Calculated properties

CH3C(O)2CHC(CH3)O* → acac* + O* on the Rh(100) surface (acac: acetylacetonate) was studied in harmonic transition-state theory on rev-vdW-DF2 (remark: this method missed its lab check on barriers), where its log10 of the forward rate constant in s⁻¹ (200 °C) equals 10.6, its log10 of the forward rate constant in s⁻¹ (300 °C) equals 11.0, its log10 of the forward rate constant in s⁻¹ (400 °C) equals 11.3 and its log10 of the backward rate constant in s⁻¹ (300 °C, per site at unit coverages) equals 4.6. the aqueous cleavage of the Si-O bond of Si(OSiH3)3-OH (a cluster model of SiO2) by water (helped by NH3) (3 further explicit waters, etchant at 1 mol/L, an alternative to the lowest path found, associative path) was studied in r2SCAN-D4/SMD//B3LYP-D4 (remark: this method missed its lab check), where its Gibbs energy barrier at 25 °C (largest rise from the reactants or any minimum reached first) equals 59.9 kJ/mol. anatase TiO2 co-doped with 1 Y substituting for Ti and 1 interstitial H per 8 formula units (lowest-energy configuration found, zero stress, space group P1, axes of the ideal anatase cell with a ≤ b) was studied in DFT (LDA) (remark: the same calculation in r2SCAN+rVV10 missed its lab check; the cell is polar, so this may be a frozen ferroelectric's response), where its soft-mode share of the ionic permittivity along c equals 0.17. Within LAK on r2SCAN geometries, an H atom (neighbours In at 1.87 Å (which has 4 O), In at 2.03 Å (5 O); nearest O at 2.34 and 2.46 Å) at interstitial H (charge -1; as H on metal; nearest metals In at 1.9 Å, In at 2.0 Å, Zn at 2.5 Å, Zn at 2.8 Å and In at 3.0 Å) in non-crystalline In-Zn oxide of metal composition In:Zn = 2:1 (remark: such values missed their lab check, which had only other elements; a learned potential made the glass; usually not the lowest form at this charge) is found to have a quadrupole coupling C_Q of ²H of 0.036 MHz and a field-gradient asymmetry η of 0.75. The band of the bend of OH bonded to two Hf (mixed with the symmetric Hf-O stretch of O bonded to two Hf; the 5th highest in wavenumber of 5 such; one mode per cell) at the reacting site after the step O-H* + (O)2HfCl2* → (O)3HfCl* + HCl (earlier: HfCl4 binds at O-H and loses Cl as HCl, then the grafted group loses Cl as HCl to another O-H; one surface proton had also moved) on OH-terminated monoclinic HfO2(001) (7.6 bridging OH nm⁻²) (1.1 nm² supercell) was studied in r2SCAN+rVV10 (remark: the product may have lower forms; less sure, as it couples to atoms that were held), where its share of the named motion in the band equals 34 %. gaseous InOF (name: fluorooxoindium) was studied in G0W0@ωB97X-D3(BJ)//ωB97X-D3(BJ) (remark: not checked against measurements), where its binding energy of occupied level 8 (counted from the highest, with levels of like energy grouped) equals 36.1 eV. Within r2SCAN ΔSCF, an In atom (with a share of the trapped electrons; neighbours O at 2.18, 2.20, 2.29, 2.33 and 2.41 Å; nearest metal In at 3.11 Å; 1.89 Å from the defect) at an O vacancy with one H 2.6 Å away (charge -1; as H on metal; the missing O was bonded to 2 In and 1 Zn; the metals nearest to the vacant site are In at 1.5 Å, In at 1.9 Å, Zn at 3.3 Å, Zn at 3.4 Å and Zn at 3.5 Å) in low-density amorphous InGaZnO4 (5.53 g/cm³) (remark: not checked against measurements; a learned potential made the glass; the structure isn't a minimum in HSE06; metals trap two of the electrons, and in HSE06 such forms are almost never as stable as charge +1; without the cell's charged background, about 0.2 eV higher per unit of positive charge) is found to have a core-level In 3d binding-energy shift (relative to its element's mean in the defect-free film) of 0.04 eV. Within ωB97X-D3(BJ), the gas-phase protolysis MoH2Cp2 + CH3CH(CH3)OH → MoH(CH3CH(CH3)O)Cp2 + H2 is found to have an activation entropy at 298 K and 1 bar (from separated reactants, singlet path) of -167.5 J/(mol K) and a zero-point contribution to the activation enthalpy (from separated reactants, singlet path) of -12.8 kJ/mol. Within detailed balance with unit sticking on r2SCAN+rVV10//rev-vdW-DF2, CHCOH adsorbed on Al/Cu-terminated η2-CuAl(001) (axes b < c < a) (remark: the same calculation in rev-vdW-DF2 missed its lab check on binding energies) is found to have a log10 of the desorption rate constant in s⁻¹ (200 °C) of -9.9, a log10 of the desorption rate constant in s⁻¹ (300 °C) of -5.1 and a log10 of the desorption rate constant in s⁻¹ (400 °C) of -1.8. A carbon substitutional on aluminum adjacent to a silicon substitutional on aluminum (CAl–SiAl) in α-Al2O3 (charge +1, spin 1/2, about C3 symmetry, nucleus: Si with 6 O at 1.77 to 1.87 Å, part of the defect, 3.58 Å from the atom with the most spin) was studied in DFT-HSE06 (remark: the isotropic part lacks core polarization), where its isotropic ²⁹Si hyperfine coupling a equals -0.71 MHz and its axial ²⁹Si hyperfine coupling b (A∥ = a + 2b) equals -0.26 MHz. the gas-phase dissociative electron attachment e⁻ + CrO2(OH)(OiPr) → CrO2(OH) + OiPr⁻ was studied in PBE0-D3(BJ)//ωB97X-D3(BJ) (remark: not checked against measurements; the double hybrid and the other functionals disagree), where its thermochemical threshold energy at 0 K equals 1.34 eV. Within r2SCAN+rVV10 with spin–orbit coupling, free-standing 2H-MoS2 ML with Y at one Mo site and an H atom adsorbed beside it (remark: an unsure charge correction; such values missed their lab check) is found to have a transition level above valence band (-1/-2) of 1.82 eV, a transition level below conduction band (-1/-2) of -0.09 eV and a transition level relative to the vacuum level (-1/-2) of -4.30 eV. Within rev-vdW-DF2, the band of the Ge-H stretch of GeH bonded to three Ge (one mode per cell) at the reacting site after the step AsH3(g) → AsH2* + H* (at the two atoms of one dimer (bare Ge and bare Ge)) on clean Si(001)-2×1, with its top two layers of Ge (2.4 nm² cell) (remark: not checked against measurements; the product may have lower forms) is found to have an infrared intensity (per cell, field normal to the surface) of 18 km/mol. Within transition-state theory on PBEsol, a single Y adatom on the Pd(100) surface (remark: the same calculation in r2SCAN+rVV10 missed its lab check on barriers; the prefactor is assumed, and may be tenfold off) is found to have a rate per path of exchange with a surface atom (25 °C) of 0.00012 s⁻¹, a rate per path of exchange with a surface atom (100 °C) of 0.23 s⁻¹, a rate per path of exchange with a surface atom (250 °C) of 1200 s⁻¹ and a rate per path of exchange with a surface atom (400 °C) of 140000 s⁻¹. Within r2SCAN+rVV10, the reaction Ni* + 2 F* + 2 C2H6(g) → Ni vacancy + Ni(C2H5)2(g) + 2 HF(g) at a top Ni atom (originally bonded to 5 F) on (110)-oriented NiF2 surface (surface unit cell of 1.20 nm²) (remark: this method missed its lab check on which materials etch) is found to have an overall reaction energy per atom removed of 7.47 eV. Within DD-r2SCAN + one-dimensional multiphonon theory with HSE06 coupling, a zinc substitutional on indium adjacent to an indium vacancy (ZnIn–VIn) in c-In2O3 (6-fold O-coordinated In site (mean distance 2.18 Å) and 6-fold O-coordinated In site (mean distance 2.19 Å), total magnetic moment 3 μB for q = +1 and 2 μB for q = 0) (remark: the same atoms are lower as another defect; the spin is unsure; the carrier changes its orbital on the way; from an extrapolated curve; other routes probably dominate; depends on where the coupling is taken; such values missed their lab check badly, and real capture can be far faster) is found to have a direct multiphonon capture cross-section at 300 K (electron capture at charge +1) of 5.9e-17 cm². Within DFT-r2SCAN, an In atom (bonded to 5 O; 3.19 Å from the defect) at an O vacancy holding one H (charge -1; as H on metal; the missing O was bonded to 3 Ga; nearest metals Ga at 1.6 Å, Ga at 2.1 Å, Ga at 2.9 Å, In at 3.1 Å and In at 3.4 Å) in amorphous In-Ga oxide (In:Ga = 1:2) (remark: such values missed their lab check, which had only other elements; a learned potential made the glass; metals trap two of the electrons, and in HSE06 such forms are almost never as stable as charge +1; includes a lasting rearrangement of the glass) is found to have a quadrupole coupling C_Q of ¹¹⁵In of 278 MHz and a field-gradient asymmetry η of 0.56. Within DFT-r2SCAN, Ag diffusion along the (10-11)[1-210] symmetric tilt grain boundary in hcp Ru (remark: this method missed its lab check) is found to have a segregation energy from its most stable site in bulk Ru (negative if bound) of -0.32 eV. Within scalar-relativistic MP2, a two-atom system of uncharged La and Re in free space (zero of energy at infinitely separated atoms, lowest electronic state obtained) (remark: not checked against measurements; less sure, as one determinant describes the pair poorly) is found to have an interaction energy (1 Å apart) of 312.2 eV. antipolar orthorhombic (Pbca) HfO2 doped with 6.25 cat.% La, charge-compensated by oxygen vacancies on 1.56% of the O sites (in-plane cell vectors of the polar phase's (111) plane scaled by 0% biaxial strain, own orientation of lowest energy, one special quasi-random Hf30La2O63 cell) was studied in HSE06 on r2SCAN+rVV10 geometries (remark: not checked against measurements), where its highest filled level relative to the polar Pca21 film's (aligned at the anions) equals -0.04 eV and its lowest empty level relative to the polar Pca21 film's (aligned at the anions) equals 0.10 eV. Within LAK on r2SCAN geometries, an O atom (bonded to 3 Ga; 2.25 Å from the defect) at an O vacancy (charge 0; the missing O was bonded to 3 Ga; nearest metals Ga at 1.6 Å, Ga at 1.7 Å, Ga at 2.3 Å, Ga at 3.2 Å and Ga at 3.3 Å) in non-crystalline Ga-Zn oxide of metal composition Ga:Zn = 5:1 (remark: such values missed their lab check; a learned potential made the glass; includes a lasting rearrangement of the glass; the sign means little, as η is near 1) is found to have a quadrupole coupling C_Q of ¹⁷O of 5.07 MHz. Cleavage along the (100) plane of CdSe [F-43m] (split across an interplanar gap of 1.53 Å, exposing selenium on one face and cadmium on the opposite face) was studied in DFT-r2SCAN, where its largest atomic magnetic moment (at a rigid opening of 1.9 Å) equals 0.24 μB, its largest atomic magnetic moment (at a rigid opening of 2.6 Å) equals 0.38 μB and its largest atomic magnetic moment (at a rigid opening of 3.6 Å) equals 0.45 μB. An ordered monolayer of the phosphonic acid C18H39O3P (R-PO(OH)2 → RPO3H* + ½ H2, R = octadecyl) on pristine (0001) facet of Ti was studied in r2SCAN+rVV10 on rev-vdW-DF2 geometries (remark: this kind of calculation missed its lab check; r2SCAN+rVV10's magnetism here may be an artefact; at one density or more, without spin, though the layer may be magnetic; at one density or more, a packing that reacted further is lower, so the layer may not last; at one density or more, a packing with broken molecules is lower, so the layer may not last), where its packing density with the lowest energy per molecule (out of 3.37, 3.85 and 4.49) equals 4.49 molecules/nm². Within harmonic transition-state theory on r2SCAN+rVV10//rev-vdW-DF2, the reaction MoH2Cp2* → MoHCp2* + H* on Mo(110) (remark: the same calculation in rev-vdW-DF2 missed its lab check on barriers; an adsorbate's ring lies on the surface, and has nearly left its metal; it probably has a faster way to split) is found to have a log10 of the forward rate constant in s⁻¹ (200 °C) of 11.9, a log10 of the forward rate constant in s⁻¹ (300 °C) of 12.1, a log10 of the forward rate constant in s⁻¹ (400 °C) of 12.3 and a log10 of the backward rate constant in s⁻¹ (300 °C, per site at unit coverages) of 9.9. rock salt AlN with Be on 18.8% of the cation sites and compensating vacancies on 6.25% of the N sites (stress-free, one quasi-random Al39Be9N45 cell) was studied in HSE06 on r2SCAN+rVV10 geometries (remark: the same calculation in r2SCAN+rVV10 missed its lab check), where its energy relative to the wurtzite phase equals 299.2 meV per formula unit. The reaction SiH4(g) → SiH3* + H* (dissociative adsorption) at the two atoms of one dimer (bare As and bare As) on clean c(4×4)β-reconstructed AlAs(001) surface (dimer at the middle position of its block, surface cell of 1.28 nm²) was studied in HSE06-D3(BJ)//r2SCAN+rVV10 (remark: r2SCAN+rVV10 missed its lab check on barriers), where its activation barrier (from the adsorbed state) equals 1.56 eV, its transition-state energy (relative to the separated reactants) equals 1.23 eV and its overall barrier (largest rise from any state to a later one) equals 1.56 eV. the reaction Ni(CO)4* → Ni(CO)3* + CO* on Ni-terminated δ-Ni2Si(100) (axes b < a < c) precovered with 13.4 Si per nm² (1.05 nm² cell) was studied in RPBE//rev-vdW-DF2 (remark: the surface itself rearranges; the reactant is unbound in this method, so this means little), where its activation barrier from the adsorbed reactant equals 0.59 eV. Within PBEsol on rescaled r2SCAN geometries, a freestanding 1.48 nm thick membrane with (0001) surface orientation, made of VSi2 [P6_222] (7-atomic-layer film with current flowing along [10-10] at 300 K) (remark: not checked against measurements) is found to have a ballistic conductance per width (Fermi level shifted by -0.2 eV) of 7.27 G₀/nm, a ballistic conductance per width (Fermi level shifted by -0.1 eV) of 7.01 G₀/nm, a ballistic conductance per width (Fermi level shifted by +0.1 eV) of 6.95 G₀/nm and a ballistic conductance per width (Fermi level shifted by +0.2 eV) of 6.56 G₀/nm. Within DFT-PBEsol, the Σ5 (310)[001] symmetric tilt coincidence-site-lattice boundary in CsCl-type IrAl with S occupying the Ir site (one solute per 0.85 nm² of boundary area) (remark: not checked against measurements; the solute relaxes over 1 Å off that site) is found to have a segregation energy from a substitutional site in bulk IrAl (negative if bound) (most stable site) of -1.69 eV. Within ωB97M-V//ωB97X-D3(BJ), the gas-phase abstraction Sc(Me-amd)Cp2 + OH → Sc(CH3NC(CH2)NCH3)Cp2 + H2O (Me-amd: N,N'-dimethylacetamidinate) (remark: this method missed its lab check on activation energies) is found to have an activation enthalpy at 298 K (from separated reactants, doublet path) of -1.6 kJ/mol. Within r2SCAN-D4//ωB97X-D3(BJ), the gas-phase ion-pair formation e⁻ + LaEt2(OH) → LaEt2⁺ + OH⁻ + e⁻ (remark: not checked against measurements) is found to have a thermochemical threshold energy at 0 K of 8.21 eV. Within RPBE on rescaled r2SCAN geometries, helium hopping between interstitial positions in CoAl [Pm-3m] (remark: not checked against measurements; run without spin, though r2SCAN would give the crystal moments; the barrier differs much at the rougher settings that chose the path) is found to have a migration barrier for diffusion in three dimensions (without zero-point energy) of 0.20 eV and a migration barrier for diffusion in three dimensions (with zero-point energy from r2SCAN) of 0.18 eV.